Simulation summary

[r2SCAN+rVV10] SiCl₄ adsorbed on a bare NiAl(110) slab, undissociated, 1.08 molecules/nm² (remark: at best metastable, as a reacted form is lower in r2SCAN+rVV10): shortest non-bonded adsorbate Cl to surface Al distance = 3.71 Å, largest-magnitude change in Si-Cl bond length on adsorption (signed) = 0.004 Å